Computed values

Hg3Mg3SSe5 in P3m1 was studied in r2SCAN, where its lowest optical phonon at the zone centre (negative if imaginary) equals 17.78 cm⁻¹.

C10H2I2O2S2 in C2/c was studied in rVV10, where its lowest optical phonon at the zone centre (negative if imaginary) equals 22.40 cm⁻¹.

Sr2Pd4ZnGe3 (strontium palladium zinc germanide) in P-4m2 was studied in SevenNet-0 (machine-learned potential), where its lowest optical phonon at the zone centre (negative if imaginary) equals 21.51 cm⁻¹.

Within r2SCAN+D3(BJ), C12H4F4Cl2O2 in P-1 (at p = 3 GPa) is found to have a lowest optical phonon at the zone centre (negative if imaginary) of 53.34 cm⁻¹.

Within SevenNet-l3i5 (machine-learned potential), NaLiAuF6 in P-31c is found to have a lowest optical phonon at the zone centre (negative if imaginary) of 42.37 cm⁻¹.

Li2O8IBr in I-4m2 was studied in PBEsol, where its lowest optical phonon at the zone centre (negative if imaginary) equals 27.92 cm⁻¹, its mean electronic relative permittivity equals 2.807, its long-wavelength refractive index (mean over directions) equals 1.675 and its birefringence (extraordinary less ordinary index) equals -0.009.

C7H7NO3S in P-1 was studied in r2SCAN+D3(BJ), where its lowest optical phonon at the zone centre (negative if imaginary) equals 40.44 cm⁻¹.

Within PBEsol, intermetallic Mn3FeNi4 in P4/mmm is found to have a lowest optical phonon at the zone centre (negative if imaginary) of 95.97 cm⁻¹.

Within PBEsol, Ga2Al2NSb3 in C2 is found to have a lowest optical phonon at the zone centre (negative if imaginary) of 65.16 cm⁻¹.

Within PET-MAD-S 1.6 (machine-learned potential), Zn6STeSe4 in C2/m is found to have a lowest optical phonon at the zone centre (negative if imaginary) of -71.07 cm⁻¹.

CdGeO3 in R-3c (at 5 GPa) was studied in PBEsol, where its lowest optical phonon at the zone centre (negative if imaginary) equals 78.86 cm⁻¹, its mean electronic relative permittivity equals 5.034 and its long-wavelength refractive index (mean over directions) equals 2.244.

Within PBEsol, La2NiSb (lanthanum nickel antimonide) in Pnma is found to have a lowest optical phonon at the zone centre (negative if imaginary) of 47.84 cm⁻¹.

Within SevenNet-0 (machine-learned potential), Lu4SnSiS2 in I-4m2 is found to have a lowest optical phonon at the zone centre (negative if imaginary) of 33.30 cm⁻¹.

Within PET-MAD-S 1.6 (machine-learned potential), Pb5S2SeTe2 in R-3m is found to have a lowest optical phonon at the zone centre (negative if imaginary) of 24.70 cm⁻¹.

Within PBEsol, Mg2Co2Pb in P4/mbm is found to have a lowest optical phonon at the zone centre (negative if imaginary) of 39.37 cm⁻¹.

Within MACE-MPA-0 (machine-learned potential), intermetallic Sc4RhLi2Ga in R-3m is found to have a lowest optical phonon at the zone centre (negative if imaginary) of 97.34 cm⁻¹.